DFT results

compound, space group, method, result
Hg2Ge2As3P, #5, r2SCAN+rVV10, mercury phonon band centre 63 cm^-1; germanium phonon band centre 184 cm^-1; arsenic phonon band centre 176 cm^-1; phosphorus phonon band centre 291 cm^-1
BaV2SiO8, #147, r2SCAN, phonon free energy F_ph(50 K) 80 meV/atom; phonon free energy F_ph(100 K) 78 meV/atom; phonon free energy F_ph(200 K) 69 meV/atom; phonon free energy F_ph(298 K) 53 meV/atom; phonon free energy F_ph(600 K) -28 meV/atom; phonon free energy F_ph(1000 K) -190 meV/atom